Calculated properties

When SnGe4SeTe4 [Cm] is calculated with rVV10 (remark: doubtful: the k-points may have missed a band edge, or a crossing of bands), the calculated widest gap near the Fermi level is 0.731 eV and the calculated gap between filled and empty levels is 0.731 eV.

Measurements on Si0.5Ge0.5 (alloy, amorphous) find an optical gap of 1.45 eV (film, hydrogenated a-Si,Ge:H, about 50 at.% Ge, glow discharge, Tauc plot). When monoclinic SiGe [Cm, No. 8] is calculated with PBEsol, the calculated widest gap near the Fermi level is 0.406 eV and the calculated gap between filled and empty levels is 0.406 eV.